Simulation summary

Crystal; Space group; System; Functional; Remark; Substitution energy [eV]
ordered Cd0.75Zn0.25Se; P-43m; Sb_Se center, sublattice concentration 1/16; vdW-DF-C09; doubtful: it includes the strain energy of another functional's geometry; 2.39